Ge2CO6 [C222] (at 5 GPa) was studied in DFT (PBE) (remark: doubtful), where its hole effective mass (harmonic mean over directions) equals 2.769 m0.
LaBiIn2O6 [P-3m1] (-1.6% biaxial strain in the (0001) plane) was studied in DFT (PBEsol), where its hole effective mass (harmonic mean over directions) equals 1.889 m0, its strain energy per atom equals 4.821 meV atom⁻¹ and its mean in-plane normal stress in the tension-positive convention equals -3.152 GPa.
AlB3As4 [P-6m2, No. 187] was studied in DFT-LDA, where its hole effective mass (harmonic mean over directions) equals 0.484 m0.
Within mBJ, ordered PbZr0.5Ti0.5O3 [Amm2, No. 38] is found to have a hole effective mass (harmonic mean over directions) of 0.666 m0.
ordered Hf0.5Zr0.5O2 [P21/m, No. 11] was studied in TPSS (remark: doubtful: the differences between the cells may be largely numerical noise or rounding), where its hole effective mass (harmonic mean over directions) equals 1.601 m0.
paraelectric SbSI (uniaxial strain ∥ [010]: +1.2%) was studied in r²SCAN+rVV10 (remark: doubtful), where its hole effective mass (harmonic mean over directions) equals 0.561 m0.
Within GFN1-xTB (tight binding), HfSi5C6 [R3] is found to have a hole effective mass (harmonic mean over directions) of 2.950 m0.
Al3Nb3N8 [R-3m, No. 166] was studied in DFT (PBE), where its hole effective mass (harmonic mean over directions) equals 0.605 m0.